| Compound | Space group | Method | Result |
|---|---|---|---|
| PtRb2As2 | Cmcm | r²SCAN+rVV10 | heat of formation -0.41 eV/atom |
| half-Heusler RuZrSb | - | r2SCAN | cell volume per atom 21.0 Å³/atom |